β-Ga2O3 (space group C2/m), C on O's site next to interstitial H, charge -1, at a 3-fold site of O, Cs symmetry, local vibrational mode: the highest of 4, mainly a stretch of C-H by r2SCAN meta-GGA -> change in harmonic wavenumber upon deuteration at the defect's H site -850.1 cm⁻¹, harmonic frequency ratio r = ω(H)/ω(D) for deuterium substitution of the defect's hydrogen 1.366, harmonic isotope shift ν(¹³C) − ν(¹²C) for substitution of the defect C atom -8.6 cm⁻¹
monoclinic HfO2, complex formed by a N substitutional on O and a Ca substitutional on Hf, charge +2, at a 3-fold site of O, C1 symmetry, local vibrational mode: the highest of 2 by r2SCAN meta-GGA (remark: its lab check passed, but had no case like this) -> Δω_harm (¹⁴N → ¹⁵N at the defect N) -20.9 cm⁻¹, harmonic wavenumber shift Δν for ¹⁸O-for-¹⁶O substitution at one oxygen atom 1.35 Å from the defect's nitrogen -16.2 cm⁻¹
α-quartz SiO2, complex formed by a N substitutional on O and a C substitutional on Si, charge -1, C1 symmetry, local vibrational mode: the 4th highest of 4, mostly of atoms other than the defect's N and C, in a phonon gap by r2SCAN meta-GGA (remark: its lab check passed, but had no case like this; the structure may be metastable in r2SCAN) -> harmonic isotope shift ν(¹³C) − ν(¹²C) for substitution of the defect C atom -1.8 cm⁻¹
InGaZnO4 (space group P2/m), Si on Ga's site next to a vacancy of Ga, Ga and Zn ordered in rows, charge -2, C1 symmetry, local vibrational mode: the highest of 4, mainly a stretch of O-Si by r2SCAN meta-GGA (remark: its lab check passed, but had no case like this) -> Δω_harm (²⁸Si→³⁰Si at defect Si) -13.4 cm⁻¹, harmonic wavenumber shift Δν for ¹⁸O-for-¹⁶O substitution at one oxygen atom 1.61 Å from the defect's silicon -27.1 cm⁻¹
4H-SiC, complex formed by a F substitutional on C and a B substitutional on C, 4H polytype, charge +2, Cs symmetry, local vibrational mode: the 2nd highest of 2, in a phonon gap by r2SCAN meta-GGA (remark: its lab check passed, but had no case like this) -> ¹¹B→¹⁰B isotope shift of the harmonic frequency for the defect's B atom 5.6 cm⁻¹
diamond cubic Si, complex formed by Ni in an interstitial position and a substitutional C dopant, charge 0, Cs symmetry, local vibrational mode: the 3rd highest of 3 found about its light atoms by r2SCAN meta-GGA (remark: further local modes may be missing) -> harmonic isotope shift ν(¹³C) − ν(¹²C) for substitution of the defect C atom -18.3 cm⁻¹
2H-AlN, complex formed by H in an interstitial position and a N vacancy, charge 0, Cs symmetry, local vibrational mode: the highest of 3, an asymmetric Al-H-Al stretch by r2SCAN meta-GGA (remark: rough, as the stretch pulls hard on its neighbours) -> change in harmonic wavenumber upon deuteration at the defect's H site -634.2 cm⁻¹, harmonic frequency ratio r = ω(H)/ω(D) for deuterium substitution of the defect's hydrogen 1.403
β-Si3N4, complex formed by H in an interstitial position and an Al substitutional on Si, charge 0, C1 symmetry, local vibrational mode: the 3rd highest of 5, a bend or wag of H across its bond to N by r2SCAN meta-GGA -> harmonic ¹⁴N → ¹⁵N isotope shift for an N atom 1.06 Å from the defect H atom -1.8 cm⁻¹
corundum (Al2O3), complex formed by H in an interstitial position and a Zn substitutional on Al, charge 0, C1 symmetry, local vibrational mode: the highest of 3, mainly a stretch of O-H by r2SCAN meta-GGA (remark: rough, as the stretch pulls hard on its neighbours) -> change in harmonic wavenumber upon deuteration at the defect's H site -864.6 cm⁻¹, harmonic frequency ratio r = ω(H)/ω(D) for deuterium substitution of the defect's hydrogen 1.371, harmonic wavenumber shift Δν for ¹⁸O-for-¹⁶O substitution at one oxygen atom 0.99 Å from the defect's hydrogen -10.8 cm⁻¹
monoclinic ZrO2 (space group P21/c), complex formed by an O interstitial and a Si substitutional on Zr, charge 0, at a 3-fold site of O, C1 symmetry, local vibrational mode: the highest of 2, mainly a stretch of O-O by r2SCAN meta-GGA (remark: its lab check passed, but had no case like this; the structure may be metastable in r2SCAN) -> Δω_harm (¹⁶O → ¹⁸O at the defect O) -27.1 cm⁻¹, change in harmonic vibrational wavenumber when one ¹⁶O located 1.45 Å from the defect's oxygen is replaced by ¹⁸O -19.8 cm⁻¹
hexagonal GaN, complex formed by a N interstitial and an Al substitutional on Ga, charge -1, C1 symmetry, local vibrational mode: the 2nd highest of 8 by r2SCAN meta-GGA -> Δω_harm (¹⁴N → ¹⁵N at the defect N) -10.5 cm⁻¹
zircon-type HfSiO4, complex formed by H in an interstitial position and a Hf vacancy, charge -1, C1 symmetry, local vibrational mode: the 3rd highest of 3 found about its light atoms, in a phonon gap by r2SCAN meta-GGA (remark: its lab check passed, but had no case like this; further local modes may be missing; may lie within the host's longitudinal optical band) -> Δω_harm (¹⁶O → ¹⁸O at the defect O) -7.6 cm⁻¹
2H-MoS2 (space group P63/mmc), O on S's site next to interstitial H, 2H polytype, at the measured lattice, charge +1, C3v symmetry, local vibrational mode: the 2nd highest of 3, a bend or wag of H across its bond to O, 2-fold degenerate by r2SCAN meta-GGA -> change in harmonic wavenumber upon deuteration at the defect's H site -181.1 cm⁻¹, harmonic frequency ratio r = ω(H)/ω(D) for deuterium substitution of the defect's hydrogen 1.299, Δω_harm (¹⁶O → ¹⁸O at the defect O) -5.8 cm⁻¹
zinc blende BAs, complex formed by H in an interstitial position and H in an interstitial position, charge 0, C3v symmetry, local vibrational mode: the 2nd highest of 6, mainly a stretch of As-H by r2SCAN meta-GGA (remark: the cell may be too small) -> isotope shift of the harmonic frequency on replacing both H atoms of the defect with D -620.1 cm⁻¹, H/D wavenumber ratio in the harmonic approximation on deuteration of both of the defect's hydrogen atoms 1.406
rutile TiO2, H in an interstitial position, charge +1, Cs symmetry, local vibrational mode: the 2nd highest of 2, a bend or wag of H across its bond to O by r2SCAN meta-GGA (remark: the perfect host has unstable modes in r2SCAN) -> harmonic wavenumber shift Δν for ¹⁸O-for-¹⁶O substitution at one oxygen atom 0.98 Å from the defect's hydrogen -1.7 cm⁻¹